Calculated properties

LaAg2Si2 (space group I4/mmm), (101) surface, ending in La over Ag; r2SCAN meta-GGA; vacuum work function: 2.0 eV
V3Mo3Sb2 (space group R32), (11-20) surface, ending in 2 V over VMo; r2SCAN meta-GGA; vacuum work function: 3.7 eV
MnRhAs (space group P-62m, no. 189), (11-21) surface, terminated by 2 As, with 2 Mn beneath; r2SCAN meta-GGA; vacuum work function: 4.5 eV
Pd3Te4 (space group C2/m), (001) surface, ending in half a plane of Pd over Te; r2SCAN meta-GGA; vacuum work function: 4.8 eV
Ho5Mg24 (space group I-43m, no. 217), (211) surface, Mg-terminated, with 2 Mg and 2 Mg beneath; r2SCAN meta-GGA; vacuum work function: 3.6 eV
LiCa2InGe2 (space group Pnma, no. 62), (101) surface, Li-terminated, with LiGe beneath; r2SCAN meta-GGA; vacuum work function: 3.5 eV
Nb6SbTe (space group Pm-3, no. 200), (100) surface, terminated by half a plane of Nb, with Nb2Sb beneath; r2SCAN meta-GGA; vacuum work function: 3.8 eV
Ca3Zn8 (space group Immm, no. 71), (001) surface, Ca-terminated, with Zn beneath; r2SCAN meta-GGA; vacuum work function: 2.8 eV
SnV2O6 (space group P-31m, no. 162), (10-12) surface, O-terminated, with half a plane of Sn and O beneath; r2SCAN meta-GGA; vacuum work function: 5.2 eV
SrMg (space group Pm-3m, no. 221), (111) surface, Sr-terminated, with Mg beneath; r2SCAN meta-GGA; vacuum work function: 2.5 eV
A15 Zr3Au (space group Pm-3n), (110) surface, ending in Au over Zr; r2SCAN meta-GGA; vacuum work function: 4.2 eV
CaGa2 (space group P63/mmc, no. 194), (0001) surface, Ga-terminated, with Ga beneath; r2SCAN meta-GGA; vacuum work function: 3.9 eV